an As dangling bond (backed by two Ga) with S in place of the As near the interface of Al2O3 on As-terminated GaAs(001) (0.7 Å into the GaAs from interface 1, the upper As-terminated (001) face of GaAs against Al2O3) was studied in HISS (remark: one site in one model; not checked against measurements), where its passivation reaction energy (negative if exothermic) exchanging atoms with orthorhombic S8 and grey As (Fermi level at mid-gap of GaAs) equals -1.11 eV.